DFT results

r2SCAN with spin–orbit coupling predicts that holes in the valence band of CaZnSi3O8 (P-1, triclinic) (remark: The holes are so heavy that they may hop rather than move in bands, which the calculation assumes) has a Seebeck coefficient at 600 K (doping 1e+18 per cm³) of 774 μV/K, a Seebeck coefficient at 600 K (doping 1e+19 per cm³) of 576 μV/K, a Seebeck coefficient at 600 K (doping 1e+20 per cm³) of 377 μV/K and a Seebeck coefficient at 600 K (doping 1e+21 per cm³) of 177 μV/K.

HSE06 with spin–orbit coupling gives n-type conduction in ordered Mg0.25Zn0.75S (I-42m, tetragonal) a Seebeck coefficient at 600 K (doping 1e+18 per cm³) of -390 μV/K, a Seebeck coefficient at 600 K (doping 1e+19 per cm³) of -201 μV/K and a Seebeck coefficient at 600 K (doping 1e+20 per cm³) of -65 μV/K.

HSE06 with spin–orbit coupling gives n-type conduction in La2CuS4 (P21/c, monoclinic) a Seebeck coefficient at 600 K (doping 1e+18 per cm³) of -728 μV/K, a Seebeck coefficient at 600 K (doping 1e+19 per cm³) of -530 μV/K, a Seebeck coefficient at 600 K (doping 1e+20 per cm³) of -332 μV/K and a Seebeck coefficient at 600 K (doping 1e+21 per cm³) of -134 μV/K.

r2SCAN with spin–orbit coupling predicts that n-type conduction in Ca4SbAsO (I4mm, tetragonal) has a Seebeck coefficient at 600 K (doping 1e+18 per cm³) of -455 μV/K, a Seebeck coefficient at 600 K (doping 1e+19 per cm³) of -262 μV/K and a Seebeck coefficient at 600 K (doping 1e+20 per cm³) of -105 μV/K.

r2SCAN with spin–orbit coupling predicts that holes in Li3LaBi2 (P-3m1) (remark: The undoped crystal's own electrons and holes change the coefficient by 10 μV/K or more up to 10¹⁹ per cm³ at 300 K, up to 10²⁰ at 600 K and up to 10²⁰ at 900 K, and the second set's often at heavier doping and lower temperature too. Those values, of which some even have their sign reversed, hang on the overlap, and on giving electrons and holes the same relaxation time. r2SCAN can close a real gap. HSE06 gives these bands no gap) has a Seebeck coefficient at 600 K (doping 1e+18 per cm³) of -14 μV/K, a Seebeck coefficient at 600 K (doping 1e+19 per cm³) of 6 μV/K, a Seebeck coefficient at 600 K (doping 1e+20 per cm³) of 106 μV/K and a Seebeck coefficient at 600 K (doping 1e+21 per cm³) of 55 μV/K.

HSE06 with spin–orbit coupling gives n-type conduction in K2CuNbSe4 (Fddd, orthorhombic) a Seebeck coefficient at 600 K (doping 1e+18 per cm³) of -686 μV/K, a Seebeck coefficient at 600 K (doping 1e+19 per cm³) of -487 μV/K, a Seebeck coefficient at 600 K (doping 1e+20 per cm³) of -290 μV/K and a Seebeck coefficient at 600 K (doping 1e+21 per cm³) of -107 μV/K.

r2SCAN with spin–orbit coupling gives electrons in Ca4MgS5 (Immm) a Seebeck coefficient at 600 K (doping 1e+18 per cm³) of -597 μV/K, a Seebeck coefficient at 600 K (doping 1e+19 per cm³) of -400 μV/K, a Seebeck coefficient at 600 K (doping 1e+20 per cm³) of -210 μV/K and a Seebeck coefficient at 600 K (doping 1e+21 per cm³) of -67 μV/K.

HSE06 with spin–orbit coupling gives holes in the valence band of Ca2ZnWN4 (Pmn21, orthorhombic) a Seebeck coefficient at 600 K (doping 1e+18 per cm³) of 823 μV/K, a Seebeck coefficient at 600 K (doping 1e+19 per cm³) of 625 μV/K, a Seebeck coefficient at 600 K (doping 1e+20 per cm³) of 427 μV/K and a Seebeck coefficient at 600 K (doping 1e+21 per cm³) of 232 μV/K.

HSE06 with spin–orbit coupling gives holes in the valence band of LuGaO3 (P63/mmc, hexagonal) a Seebeck coefficient at 600 K (doping 1e+18 per cm³) of 688 μV/K, a Seebeck coefficient at 600 K (doping 1e+19 per cm³) of 490 μV/K, a Seebeck coefficient at 600 K (doping 1e+20 per cm³) of 298 μV/K and a Seebeck coefficient at 600 K (doping 1e+21 per cm³) of 142 μV/K.

r2SCAN with spin–orbit coupling predicts that holes in Rb2Li14Pb3O14 (Immm) has a Seebeck coefficient at 600 K (doping 1e+18 per cm³) of 812 μV/K, a Seebeck coefficient at 600 K (doping 1e+19 per cm³) of 614 μV/K, a Seebeck coefficient at 600 K (doping 1e+20 per cm³) of 416 μV/K and a Seebeck coefficient at 600 K (doping 1e+21 per cm³) of 226 μV/K.

r2SCAN with spin–orbit coupling gives holes in the valence band of BiCuO3 (Pnma, orthorhombic) (remark: The undoped crystal's own electrons and holes change the coefficient by 10 μV/K or more up to 10¹⁸ per cm³ at 600 K and up to 10²⁰ at 900 K, and the second set's often at heavier doping and lower temperature too. Those values, of which some even have their sign reversed, hang on the gap, and on giving electrons and holes the same relaxation time. r2SCAN usually makes a gap too narrow. HSE06 gives these bands a gap of 1.58 eV) a Seebeck coefficient at 600 K (doping 1e+18 per cm³) of 517 μV/K, a Seebeck coefficient at 600 K (doping 1e+19 per cm³) of 573 μV/K, a Seebeck coefficient at 600 K (doping 1e+20 per cm³) of 378 μV/K and a Seebeck coefficient at 600 K (doping 1e+21 per cm³) of 184 μV/K.

HSE06 with spin–orbit coupling predicts that n-type conduction in hexagonal Pt2Si has a Seebeck coefficient at 600 K (doping 1e+18 per cm³) of 15 μV/K, a Seebeck coefficient at 600 K (doping 1e+19 per cm³) of 15 μV/K, a Seebeck coefficient at 600 K (doping 1e+20 per cm³) of 15 μV/K and a Seebeck coefficient at 600 K (doping 1e+21 per cm³) of 16 μV/K.

r2SCAN with spin–orbit coupling predicts that n-type conduction in zinc-blende InSb (F-43m, cubic) (remark: The undoped crystal's own electrons and holes change the coefficient by 10 μV/K or more up to 10¹⁸ per cm³ at 600 K and up to 10¹⁹ at 900 K, and the second set's often at heavier doping and lower temperature too. Those values hang on the gap, and on giving electrons and holes the same relaxation time. r2SCAN can close a real gap. HSE06 gives these bands a gap of 0.12 eV) has a Seebeck coefficient at 600 K (doping 1e+18 per cm³) of -82 μV/K and a Seebeck coefficient at 600 K (doping 1e+19 per cm³) of -85 μV/K.

HSE06 with spin–orbit coupling gives holes in Sr2AgO2F (R-3m) a Seebeck coefficient at 600 K (doping 1e+18 per cm³) of 807 μV/K, a Seebeck coefficient at 600 K (doping 1e+19 per cm³) of 608 μV/K, a Seebeck coefficient at 600 K (doping 1e+20 per cm³) of 410 μV/K and a Seebeck coefficient at 600 K (doping 1e+21 per cm³) of 207 μV/K.

HSE06 hybrid DFT predicts that n-type conduction in Ba5Si8O21 (C2/c, monoclinic) has a Seebeck coefficient at 600 K (doping 1e+18 per cm³) of -482 μV/K, a Seebeck coefficient at 600 K (doping 1e+19 per cm³) of -286 μV/K and a Seebeck coefficient at 600 K (doping 1e+20 per cm³) of -110 μV/K.

HSE06 hybrid DFT gives n-type conduction in PrAsO4 (I41/a, tetragonal) a Seebeck coefficient at 600 K (doping 1e+18 per cm³) of -715 μV/K, a Seebeck coefficient at 600 K (doping 1e+19 per cm³) of -517 μV/K, a Seebeck coefficient at 600 K (doping 1e+20 per cm³) of -325 μV/K and a Seebeck coefficient at 600 K (doping 1e+21 per cm³) of -150 μV/K.